Zn6PdBa in P4/mmm by r2SCAN → mean Bader atomic volume of barium 26.5 Å^3, mean Bader atomic volume of palladium 20.9 Å^3, mean Bader atomic volume of zinc 18.6 Å^3
Ir2YSi2 in P4/nmm by r2SCAN (remark: metallic, and in good metals electrons carry most of the heat) → bulk modulus divided by modulus of rigidity 2.74, longitudinal wave velocity 5.22 km/s, transverse wave speed cT 2.58 km/s, average elastic wave velocity vm 2.90 km/s, ΘD 339 K, minimum phonon thermal conductivity 0.89 W/(m K)